DFT results

[PW91] cubic Au₃Cd in Pm3̄m, (111) surface plane, 7.3 Å thin film: electron work function = 4.84 eV